Compound; Space group; Theory; Remark; Result
Pd3Au3In2; Pmmm; HSE06; doubtful: the k-mesh, or the interpolation on it, may be too coarse; density of states within about 0.2 eV of the Fermi energy 0.222 states/eV per atom
ScTiCu4; P4/mmm; r2SCAN; -; "density of states within about 0.2 eV of the Fermi energy 0.296 states/eV per atom; electron spin polarization in an energy window around EF 0.91 %; max. atomic spin moment ms 0.393 μ_B"